Computed values

wurtzite Ga0.75Sc0.25N with compensating vacancies on 4.17% of the cation sites and compensating vacancies on 4.17% of the N sites, stress-free, one quasi-random Ga34Sc12N46 cell, single domain
functional: PBEsol
remark: not checked against measurements
elastic constant C11: 237 GPa
elastic constant C12: 101 GPa
elastic constant C13: 84 GPa
elastic constant C33: 231 GPa
elastic constant C44: 58 GPa

polar orthorhombic ZrO2 (space group 29) with a cation-site Ce fraction of 6.25%, σ = 0, Zr30Ce2O64 SQS (one configuration), monodomain, direction 1 = longest axis, direction 3 = +P defined from the fluorite structure
functional: r2SCAN+rVV10
remark: not checked against measurements
elastic constant C11: 363 GPa
elastic constant C22: 381 GPa
elastic constant C33: 368 GPa
elastic constant C23: 128 GPa
elastic constant C13: 112 GPa
elastic constant C12: 146 GPa

polar orthorhombic (space group No. 29) ZrO2 with Si on 6.25% of cation sites and uncompensated V_O on 3.12% of the O sublattice, σ = 0, Zr30Si2O62 SQS (one configuration), monodomain, direction 1 = longest axis, direction 3 = +P defined from the fluorite structure
functional: LDA
remark: not checked against measurements
elastic constant C11: 354 GPa
elastic constant C22: 377 GPa
elastic constant C33: 377 GPa
elastic constant C23: 139 GPa
elastic constant C13: 127 GPa
elastic constant C12: 144 GPa

wurtzite-structure GaN containing 25 at.% zinc and 25 at.% hafnium relative to total cations, zero stress, one Ga24Zn12Hf12N48 special quasirandom structure (SQS), single-domain
functional: PBEsol
remark: not checked against measurements
elastic constant C11: 258 GPa
elastic constant C12: 130 GPa
elastic constant C13: 118 GPa
elastic constant C33: 192 GPa
elastic constant C44: 67 GPa

polar Pca2₁ phase of Hf0.5Zr0.5O2 with 12.5 cat.% Nd and compensating vacancies on 3.12% of O sites, σ = 0, Hf14Zr14Nd4O62 SQS (one configuration), monodomain, direction 1 = longest axis, direction 3 = +P defined from the fluorite structure
functional: HSE06
remark: not checked against measurements
elastic constant C11: 293 GPa
elastic constant C22: 367 GPa
elastic constant C33: 370 GPa
elastic constant C23: 128 GPa
elastic constant C13: 98 GPa
elastic constant C12: 126 GPa

polar orthorhombic (Pca21) ZrO2 with Ce on 12.5% of the cation sites, (001) film at +2% biaxial strain, one quasi-random Zr28Ce4O64 cell, single domain, axis 1 the long one and 3 along the polarization as counted from fluorite
functional: r2SCAN+rVV10
remark: not checked against measurements
elastic constant C11: 233 GPa
elastic constant C22: 347 GPa
elastic constant C33: 331 GPa
elastic constant C23: 112 GPa
elastic constant C13: 72 GPa
elastic constant C12: 74 GPa

wurtzite-structure GaN containing 16.7 at.% beryllium and 16.7 at.% zirconium relative to total cations, zero stress, one Ga32Be8Zr8N48 special quasirandom structure (SQS), single-domain
functional: HSE06
remark: not checked against measurements
elastic constant C11: 298 GPa
elastic constant C12: 133 GPa
elastic constant C13: 119 GPa
elastic constant C33: 281 GPa
elastic constant C44: 89 GPa

Al-doped wurtzite Ga0.75Sc0.25N with Al on 33.3% of cation sites, zero stress, one Ga20Al16Sc12N48 special quasirandom structure (SQS), single-domain
functional: HSE06
remark: not checked against measurements
elastic constant C11: 319 GPa
elastic constant C12: 143 GPa
elastic constant C13: 122 GPa
elastic constant C33: 264 GPa
elastic constant C44: 93 GPa

polar orthorhombic (Pca21) Hf0.5Zr0.5O2 with Gd on 6.25% of the cation sites and compensating vacancies on 1.56% of the O sites, (111) film at +2% biaxial strain, one quasi-random Hf15Zr15Gd2O63 cell, single domain, axis 1 the long one and 3 along the polarization as counted from fluorite
functional: r2SCAN+rVV10
remark: not checked against measurements
elastic constant C11: 300 GPa
elastic constant C22: 362 GPa
elastic constant C33: 361 GPa
elastic constant C23: 110 GPa
elastic constant C13: 82 GPa
elastic constant C12: 107 GPa

Zn-doped wurtzite BeO with Zn on 4.17% of cation sites, zero stress, one Be46Zn2O48 special quasirandom structure (SQS), single-domain
functional: PBEsol
remark: not checked against measurements
elastic constant C11: 416 GPa
elastic constant C12: 126 GPa
elastic constant C13: 95 GPa
elastic constant C33: 453 GPa
elastic constant C44: 129 GPa

wurtzite Al0.75Sc0.25N with La on 8.33% of the cation sites, (0001) film at -3% biaxial strain, one quasi-random Al32Sc12La4N48 cell, single domain
functional: LDA
remark: not checked against measurements
elastic constant C11: 283 GPa
elastic constant C12: 168 GPa
elastic constant C13: 126 GPa
elastic constant C33: 263 GPa
elastic constant C44: 61 GPa

wurtzite-structure GaN containing 8.33 at.% zinc and 8.33 at.% silicon relative to total cations, zero stress, one Ga40Zn4Si4N48 special quasirandom structure (SQS), single-domain
functional: r2SCAN
remark: not checked against measurements
elastic constant C11: 357 GPa
elastic constant C12: 132 GPa
elastic constant C13: 96 GPa
elastic constant C33: 390 GPa
elastic constant C44: 96 GPa

wurtzite-structure GaN containing 4.17 at.% magnesium and 4.17 at.% zirconium relative to total cations, zero stress, one Ga44Mg2Zr2N48 special quasirandom structure (SQS), single-domain
functional: LDA
remark: not checked against measurements
elastic constant C11: 342 GPa
elastic constant C12: 138 GPa
elastic constant C13: 107 GPa
elastic constant C33: 365 GPa
elastic constant C44: 89 GPa

wurtzite-structure AlN containing 8.33 at.% beryllium and 8.33 at.% tin relative to total cations, zero stress, one Al40Be4Sn4N48 special quasirandom structure (SQS), single-domain
functional: r2SCAN
remark: not checked against measurements
elastic constant C11: 381 GPa
elastic constant C12: 131 GPa
elastic constant C13: 105 GPa
elastic constant C33: 353 GPa
elastic constant C44: 114 GPa

polar Pca2₁ phase of HfO2 with 18.8 cat.% Lu and compensating vacancies on 4.69% of O sites, σ = 0, Hf26Lu6O61 SQS (one configuration), monodomain, direction 1 = longest axis, direction 3 = +P defined from the fluorite structure
functional: r2SCAN+rVV10
remark: not checked against measurements; the polar phase is strongly distorted; a more distorted form of the stress-free polar phase is lower
elastic constant C11: 328 GPa
elastic constant C22: 418 GPa
elastic constant C33: 407 GPa
elastic constant C23: 138 GPa
elastic constant C13: 101 GPa
elastic constant C12: 135 GPa

wurtzite AlN with Ca on 12.5% of the cation sites and Ti on 12.5% of the cation sites, stress-free, one quasi-random Al36Ca6Ti6N48 cell, single domain
functional: r2SCAN
remark: not checked against measurements
elastic constant C11: 309 GPa
elastic constant C12: 138 GPa
elastic constant C13: 113 GPa
elastic constant C33: 267 GPa
elastic constant C44: 95 GPa

In-doped wurtzite GaN with In on 8.33% of cation sites, (0001) layer biaxially strained by -2%, one quasi-random Ga44In4N48 structure, one polar domain
functional: r2SCAN+rVV10
remark: not checked against measurements
elastic constant C11: 380 GPa
elastic constant C12: 164 GPa
elastic constant C13: 109 GPa
elastic constant C33: 426 GPa
elastic constant C44: 87 GPa

wurtzite-structure AlN containing 4.17 at.% strontium and 4.17 at.% hafnium relative to total cations, zero stress, one Al44Sr2Hf2N48 special quasirandom structure (SQS), single-domain
functional: HSE06
remark: not checked against measurements
elastic constant C11: 356 GPa
elastic constant C12: 139 GPa
elastic constant C13: 115 GPa
elastic constant C33: 326 GPa
elastic constant C44: 108 GPa

wurtzite-structure AlN containing 4.17 at.% strontium and 4.17 at.% titanium relative to total cations, zero stress, one Al44Sr2Ti2N48 special quasirandom structure (SQS), single-domain
functional: r2SCAN
remark: not checked against measurements
elastic constant C11: 361 GPa
elastic constant C12: 137 GPa
elastic constant C13: 110 GPa
elastic constant C33: 334 GPa
elastic constant C44: 109 GPa

polar orthorhombic (Pca21) ZrO2 with Zn on 3.12% of the cation sites and Mo on 3.12% of the cation sites, stress-free, one quasi-random Zr30ZnMoO64 cell, single domain, axis 1 the long one and 3 along the polarization as counted from fluorite
functional: r2SCAN+rVV10
remark: not checked against measurements
elastic constant C11: 329 GPa
elastic constant C22: 366 GPa
elastic constant C33: 360 GPa
elastic constant C23: 118 GPa
elastic constant C13: 93 GPa
elastic constant C12: 124 GPa

wurtzite Al0.75Sc0.25N with Zn on 4.17% of the cation sites and O on 4.17% of the anion sites, zero stress, one Al34Sc12Zn2N46O2 special quasirandom structure (SQS), single-domain
functional: PBEsol
remark: not checked against measurements
elastic constant C11: 301 GPa
elastic constant C12: 141 GPa
elastic constant C13: 126 GPa
elastic constant C33: 224 GPa
elastic constant C44: 93 GPa

wurtzite GaN with Zn on 12.5% of the cation sites and Mo on 4.17% of the cation sites, stress-free, one quasi-random Ga40Zn6Mo2N48 cell, single domain
functional: r2SCAN+rVV10
remark: not checked against measurements
elastic constant C11: 329 GPa
elastic constant C12: 133 GPa
elastic constant C13: 99 GPa
elastic constant C33: 347 GPa
elastic constant C44: 84 GPa

wurtzite GaN with Ca on 8.33% of the cation sites and Zr on 8.33% of the cation sites, (0001) film at +2% biaxial strain, one quasi-random Ga40Ca4Zr4N48 cell, single domain
functional: r2SCAN+rVV10
remark: not checked against measurements
elastic constant C11: 272 GPa
elastic constant C12: 112 GPa
elastic constant C13: 100 GPa
elastic constant C33: 263 GPa
elastic constant C44: 84 GPa

polar Pca2₁ phase of ZrO2 with 6.25 cat.% Lu and compensating vacancies on 1.56% of O sites, one Zr30Lu2O63 quasi-random supercell as a single-domain (111) film, equibiaxial strain of -2%, Voigt axes set with 1 on the long axis and 3 on the polarization vector counted from the fluorite structure
functional: r2SCAN
remark: not checked against measurements
elastic constant C11: 387 GPa
elastic constant C22: 390 GPa
elastic constant C33: 387 GPa
elastic constant C23: 136 GPa
elastic constant C13: 130 GPa
elastic constant C12: 166 GPa